{"formula": "2H-aluminium nitride", "case": "Zn_Al–H_i, total magnetization (μB): 1 for q = +1, 0 for q = 0", "xc": "HISS", "remark": "such values missed their lab check", "reorganization energy in charge state +1, from the optimized geometry of charge state 0 [eV]": 0.67, "Huang–Rhys factor S for relaxation in charge state +1 from the geometry of charge state 0": 14, "effective phonon energy ħΩ in charge state +1, along the +1/0 configuration coordinate [meV]": 39, "reorganization energy in charge state 0, from the optimized geometry of charge state +1 [eV]": 0.89, "Huang–Rhys factor S for relaxation in charge state 0 from the geometry of charge state +1": 16, "effective phonon energy ħΩ in charge state 0, along the +1/0 configuration coordinate [meV]": 48}
{"formula": "hydroxylated α-cristobalite SiO2(101) (single silanols, 4.9 OH/nm²)", "case": "band of the antisymmetric C-H stretch of CH2 bonded to two C (one mode per cell) at the reacting site after the step Ru(chd)(CO)3 → Ru(chd)(CO)2* + CO (chd = 1,3-cyclohexadiene), in-plane cell area of 1.6 nm²", "xc": "r2SCAN+rVV10", "remark": "the product may have lower forms", "mean length of the bonds involved in the stretch [Å]": 1.094, "longitudinal interatomic force constant (Cartesian IFC) of the bond [eV/Å²]": 29.5}
{"formula": "bare (-111) surface of monoclinic ZrO2", "case": "band of the Mo-Cl stretch of Cl bonded to Mo (one mode per cell) at the reacting site after the step MoO2Cl2 → MoO2Cl* + Cl*, in-plane cell area of 1.3 nm²", "xc": "GGA-PBEsol", "remark": "not checked against measurements; the product may have lower forms", "out-of-plane IR intensity per cell [km/mol]": 36}
{"formula": "gas-phase dissociation PtMe3(NH2)⁻ → PtMe2(NH2)⁻ + CH3", "xc": "ωB97M-V//ωB97X-D3(BJ)", "remark": "not checked against measurements", "fragmentation energy at 0 K [eV]": 1.47}
{"formula": "CHCCCHCCHO on Ir(100)", "xc": "r2SCAN+rVV10//rev-vdW-DF2", "remark": "the same calculation in rev-vdW-DF2 missed its lab check", "energy of formation from CH4(g), H2O(g) and H2(g) [eV]": 6.17}
{"formula": "beta-gallia", "sg": "C2/m, no. 12", "case": "Se_O center, charge +3, spin 1/2, on the O site with 3 Ga at a mean 1.91 Å, about C1 symmetry, nucleus: Ga with 4 O at 1.81 to 1.89 Å, 3.1 Å from the atom with the most spin", "xc": "DD-PBE0 on HSE06 geometries", "remark": "this charge is never the stable one", "Voronoi atomic spin population ρ [electrons]": -0.002}
{"formula": "hexagonal molybdenum(IV) telluride", "case": "W_i center", "xc": "r2SCAN+rVV10 with HSE06 band edges", "remark": "not converged with the cell's size; a lower state may be missing; spin-orbit coupling matters here, and is left out; less sure for a partly filled d or f shell", "transition level (+1/-1) above Ev [eV]": 0.80, "transition level (+1/-1) below Ec [eV]": 0.39}
{"formula": "sinoite (disilicon dinitride oxide)", "case": "F_O–P_Si, charge -1, spin 1/2, about C1 symmetry, nucleus: N with 2 Si at 1.66 to 1.67 Å and 1 P at 2.13 Å, 2.13 Å from the atom with the most spin", "xc": "HSE06", "remark": "this charge is never the stable one", "isotropic ¹⁴N hfcc [MHz]": 61.9, "nitrogen-14 anisotropic hyperfine parameter (A∥ − a)/2 [MHz]": 5.43, "e²Qq/h (¹⁴N) [MHz]": -1.88, "η": 0.55, "Voronoi atomic spin population ρ [electrons]": 0.125, "l = 0 projected spin population in the atom's PAW sphere [electrons]": 0.021}
{"formula": "interstitial O near the interface of HfO2 on Si(001)", "case": "0.6 Å into the Si from interface 2, the lower (001) face of Si against HfO2, bonded to 2 Si at charge +2, bonded to 2 Si at charge 0", "xc": "r²SCAN", "remark": "one site in one model; shallow levels aren't counted", "charge state of lowest formation energy with EF at the silicon valence band edge [e]": 2, "defect charge state with the Fermi level at the Si conduction band edge [e]": 0.00}
{"formula": "indium zinc oxide (amorphous, 1 In per 5 Zn)", "case": "O atom (bonded to 4 Zn; 2.88 Å from the defect) at an O vacancy with one H 4.0 Å away (charge -1; as H on metal; the missing O was bonded to 4 Zn; the metals nearest to the vacant site are In at 1.9 Å, Zn at 2.0 Å, Zn at 2.0 Å, Zn at 2.0 Å and In at 3.2 Å)", "xc": "HSE06 on r2SCAN geometries", "remark": "such values missed their lab check; a learned potential made the glass; it may ionize in a larger cell; metals trap two of the electrons, and in HSE06 such forms are almost never as stable as charge +1", "oxygen-17 quadrupolar coupling C_Q [MHz]": -1.67}
{"formula": "gaseous HfF4(NMe3)", "case": "name: tetrafluoro(trimethylamine)hafnium", "xc": "G0W0@ωB97X-D3(BJ)//ωB97X-D3(BJ)", "remark": "not checked against measurements", "negative of the energy of occupied level 7 relative to vacuum, counted from the highest, degenerate levels grouped [eV]": 14.9, "negative of the energy of occupied level 8 relative to vacuum, counted from the highest, degenerate levels grouped [eV]": 15.0, "negative of the energy of occupied level 9 relative to vacuum, counted from the highest, degenerate levels grouped [eV]": 15.3, "negative of the energy of occupied level 10 relative to vacuum, counted from the highest, degenerate levels grouped [eV]": 15.6, "negative of the energy of occupied level 11 relative to vacuum, counted from the highest, degenerate levels grouped [eV]": 15.7, "negative of the energy of occupied level 12 relative to vacuum, counted from the highest, degenerate levels grouped [eV]": 17.2}
{"formula": "rock-salt tantalum monocarbide", "sg": "Fm-3m, no. 225", "case": "Hf_Ta center", "xc": "GGA-PBEsol", "remark": "not checked against measurements", "ΔE^f (hydrostatic, ΔV/V0 = -1.5%) [meV]": 68, "ΔE^f (hydrostatic, ΔV/V0 = +1.5%) [meV]": -68, "change in defect formation energy at -2% biaxial strain in the (001) plane [meV]": 149, "change in defect formation energy at +2% biaxial strain in the (001) plane [meV]": -150, "change in defect formation energy at -1% strain under uniaxial stress along [100] [meV]": 32, "change in defect formation energy at +1% strain under uniaxial stress along [100] [meV]": -34}
{"formula": "thermal atomic layer deposition of Pt on Pt(111) from PtF6 and H2, with PtF6 dosed first", "case": "doses: 10 Pa for 2 s then 100 Pa for 10 s, with 5 s purges", "xc": "a mean-field microkinetic model on optB88-vdW//rev-vdW-DF2 (worse than guessing on published processes)", "remark": "this model missed its lab check; self-limited growth", "net GPC (Pt, 100 °C) [atoms/nm²]": 3.6}
{"formula": "interstitial hydrogen in amorphous tin zinc oxide (Sn:Zn = 1:2)", "xc": "r²SCAN", "remark": "a learned potential made the glass; not checked against measurements; in r2SCAN it would probably ionise first at some sites", "site-to-site variation (standard deviation) of the lowest single-step migration energy, H moving among metals at charge -1 [eV]": 0.35}
{"formula": "bond scission in Mo(NH3)P(PF3)* to give Mo(NH3)P* and PF3* on a β-Mo2N(001) slab terminated by Mo and N atoms", "xc": "RPBE//rev-vdW-DF2", "remark": "only an estimate, as no saddle converged; further bonds break past the saddle", "forward barrier Ea,fwd, referenced to the adsorbed reactant [eV]": 0.20}
{"formula": "Ti solute at the Σ5(310)[001] STGB in fcc Al", "case": "one impurity atom per 1.01 nm²", "xc": "r²SCAN", "remark": "not checked against measurements; may depend on the cell's size", "segregation energy to the free surface, referenced to a substitutional solute in bulk Al, most favourable site on either fracture surface (negative favours segregation) [eV]": -0.03}